First-principles data

1. amorphous InGaZnO4 of low density (4.75 g/cm³), O atom (bonded to 2 In and 1 Ga; 3.19 Å from the defect) at interstitial H (charge +1; as a hydroxyl; nearest metals Ga at 2.5 Å, In at 2.8 Å, In at 2.9 Å, In at 3.0 Å and In at 3.0 Å): LAK on r2SCAN geometries (remark: such values missed their lab check; a learned potential made the glass; includes a lasting rearrangement of the glass) C_Q (e²qQ/h) of ¹⁷O 4.34 MHz
2. β-Ga2O3, Te(O), oxygen site having 3 gallium neighbours, mean distance 1.91 Å, excess of spin-up over spin-down worth 1 μB at charge +1 and 0 μB at charge 0: DD-r2SCAN (remark: one charge is never the lowest (negative U); the host also self-traps holes; such values missed their lab check) classical (Franck-Condon) emission energy for radiative hole capture at charge 0 1.75 eV, vertical optical ionization energy, hole to the valence band, initial charge state +1 3.87 eV
3. Si (Fd-3m, cubic), fully relaxed (111)[-1-12] shear deformation: r²SCAN (remark: past the first instability in r2SCAN) minimum acoustic wave modulus ρv_min² (24.5% shear strain) -4.6 GPa
4. gas-phase dissociation ZnCl(OMe) → Zn(OMe) + Cl: ωB97M-V//ωB97X-D3(BJ) (remark: not checked against measurements) 0 K bond dissociation energy 4.48 eV
5. bixbyite In2O3 (Ia-3, cubic), O(i)–O(i), charge -2, atom: O with 1 O at 1.50 Å and 2 In at 2.09 to 2.14 Å, part of the defect: r²SCAN net Bader charge on O in the ground state -0.72 e, change in O Bader charge relative to the perfect crystal 0.57 e
6. ZrO2 with the monoclinic P21/c structure, Mg acceptors on 3.12% of the cation sublattice, O-site vacancies (1.56%) providing charge compensation, εxx = εyy = -1% referred to the polar phase's (111) plane, this phase's own lowest-energy orientation, one SQS realization, Zr31MgO63: PBEsol (remark: not checked against measurements; the monoclinic phase is strongly distorted) relative energy with respect to the ferroelectric Pca2_1 film 17.5 meV per formula unit
7. B-doped polar orthorhombic ZrO2 (Pca2₁) with B on 6.25% of cation sites and charge-compensating vacancies on 1.56% of O sites, fully relaxed Zr30B2O63 supercell, one special quasi-random structure: r2SCAN+rVV10 (remark: not checked against measurements) cell parameter a 5.266 Å, lattice parameter b 5.046 Å, unit-cell parameter c 5.088 Å
8. amorphous Al2O3 surface bearing 7.2 OH groups per nm², reaction O-H* + MoCl5 → O-MoCl4* + HCl at a full inhibitor layer of hexanethiol (bound by HexSH + OH* → C6H13S* + H2O; 4.5 per nm²), surface cell area 1.11 nm², p = 10 Pa: transition-state theory on optB88-vdW//r2SCAN+rVV10 (remark: not checked against measurements; from a constrained structure, not a true saddle; one patch of a glass that a learned potential made; the slab has a lower form; with estimated vibrations) log10(k/s⁻¹) from the adsorbed state at 400 °C -6.3
9. the reaction Mo(N(CH3)2)2* → Mo(CH3NCH2)(N(CH3)2)* + H* on Mo(321): harmonic transition-state theory on r2SCAN+rVV10//rev-vdW-DF2 (remark: the same calculation in rev-vdW-DF2 missed its lab check on barriers) log10 of the forward rate constant in s⁻¹ at 200 °C 7.4, log10 of the forward rate constant in s⁻¹ at 300 °C 8.3, log10 of the forward rate constant in s⁻¹ at 400 °C 8.9, log10 of the reverse rate constant in s⁻¹ at 300 °C, per site at unit coverages -1.0
10. step in which adsorbed N2H4 and adsorbed F react to give adsorbed NH2NH and adsorbed HF on Ir(211): harmonic transition-state theory on RPBE//rev-vdW-DF2 common logarithm of the rate constant of the forward reaction in s⁻¹ per site, at 200 °C and unit coverages 10.6, common logarithm of the rate constant of the forward reaction in s⁻¹ per site, at 300 °C and unit coverages 10.9, common logarithm of the rate constant of the forward reaction in s⁻¹ per site, at 400 °C and unit coverages 11.1, log10 of the reverse rate constant in s⁻¹ at 300 °C, per site at unit coverages 12.7
11. interstitial Na in a bond-switching model of normal-density amorphous SiO2, +1 charge state, average over supercells: DD-PBE0 on r2SCAN geometries (remark: not checked against measurements; the glass is a bond-switching model) overall barrier to travel 10 Å from the most stable position 0.45 eV
12. amorphous Ga-Zn mixed oxide with a molar Ga-to-Zn ratio of 5:1, O atom (neighbours Ga at 1.85 Å (which has 4 O), Zn at 1.88 Å (4 O), Zn at 1.91 Å (5 O); 5.19 Å from the defect) at an O vacancy holding one H (charge 0; as H on metal; the missing O was bonded to 3 Ga; nearest metals Ga at 1.8 Å, Ga at 1.9 Å, Ga at 2.3 Å, Ga at 2.9 Å and Ga at 3.3 Å): HSE06 on r2SCAN geometries (remark: not checked against measurements; a learned potential made the glass; this form is never the stable one in HSE06) A_iso(¹⁷O) -74.0 MHz, ¹⁷O HFC tensor principal value of least magnitude -59.0 MHz, principal value of A(¹⁷O) with the second-largest magnitude -60.0 MHz, largest-magnitude principal value of the ¹⁷O hyperfine tensor -104 MHz
13. formation of AlH3* and N(CH3)3* from AlH3(N(CH3)3)* on the Al3Ta(110) surface terminated by Al atoms: rev-vdW-DF2 (remark: this method puts whole depositions too far uphill) energy of reaction with all species adsorbed separately -0.23 eV
14. Hf0.5Zr0.5O2 with the monoclinic P21/c structure, Mg acceptors on 3.12% of the cation sublattice, O-site vacancies (1.56%) providing charge compensation, εxx = εyy = +2% referred to the polar phase's (001) plane, this phase's own lowest-energy orientation, one SQS realization, Zr16Hf15MgO63: LDA (remark: not checked against measurements) mean static k value at fixed strain 18.0, static relative permittivity perpendicular to the film, strain fixed, long and twofold axes in-plane 20.4, mean high-frequency relative permittivity 5.04, minimum principal value of the static relative permittivity tensor at fixed strain 15.2, median principal value of the static relative permittivity tensor, constant strain 18.4, largest principal low-frequency dielectric constant, clamped (fixed strain) 20.5
15. bare tetragonal W2N(001), of the β-Mo2N type, (dimethylamino)trimethylsilane adsorbed, 1.46 nm² cell, gas at 10 Pa: transition-state theory on optB88-vdW//r2SCAN+rVV10 (remark: not checked against measurements; its electronic state is in doubt; the slab has a lower form) log10(θ) at adsorption-desorption equilibrium for the intact molecule, 250 °C, reactions ignored -1.9
16. regular O atom near the a-Al2O3/a-InGaZnO4 interface, 3.1 Å into the amorphous Al2O3 from interface 2, total charge +1, reaction: O-H → H on another O, sought towards the channel's middle: HISS (remark: one path at one site in one model; may include a change elsewhere in the stack; the products have a lower arrangement; not checked against measurements) energy of the transition state relative to the final state 0.39 eV, reaction energy ΔEr (EFS − EIS) -0.19 eV